First-principles data

compound & system & method & remark & result \\
\hline
Co substituting for Al at the coincidence interface of RuAl(110) with Ti-terminated TiN(111) & one solute atom per 1.64 nm², matched at 13:21 surface cells, rotated by 11.3°, TiN strained by 1.7% and -1.2% & r²SCAN & not checked against measurements; an idealized interface, with no sites tried inside the TiN; the conductor would break within itself first & segregation energy at the TiN fracture surface relative to substitutional solute in bulk RuAl (negative if favourable) 1.99 eV \\
Si substituting for Ru at the coincidence interface of RuAl(110) with Si-terminated 3C-SiC(111) & one solute atom per 1.64 nm², matched at 13:20 surface cells, rotated by 16.1°, SiC strained by 0.8% and -1.3% & r²SCAN & not checked against measurements; an idealized interface, with no sites tried inside the SiC; the host has moments that may be an artifact; includes a transfer of charge that parted faces wouldn't have & segregation energy at the SiC fracture surface relative to substitutional solute in bulk RuAl (negative if favourable) -0.64 eV \\
Cu substituting for Al at the metastable form of the coincidence interface of RuAl(110) with O-terminated α-quartz SiO2(0001) & 1 solute per 1.26 nm², 10:6 surface unit cell match, twist angle 0°, SiO2 strain 1.1% and -1% & r²SCAN & not checked against measurements; an idealized interface, with no sites tried inside the SiO2; the partner has distorted; the clean interface may be only metastable; may not be fully relaxed; the host has moments that may be an artifact; the interface was relaxed in a higher electronic state; the conductor would break within itself first; the fracture surfaces are metastable; the bare oxygen-rich face may have a lower form & ΔE_FS of a substitutional solute, bulk RuAl site to RuAl fracture surface (negative if bound) -1.19 eV \\
S_Al substitutional defect at the coincidence-site interface of RuAl(110) and Ta-terminated WC-structured TaN(0001) & 1 solute per 1.51 nm², 6:10 surface unit cell match, twist angle 24.7°, TaN strain 1.6% and -0.5% & r²SCAN & not checked against measurements; an idealized interface, with no sites tried inside the TaN; the host has moments that may be an artifact; may not be fully relaxed; the conductor would break within itself first & ΔE_FS of a substitutional solute, bulk RuAl site to RuAl fracture surface (negative if bound) -1.47 eV \\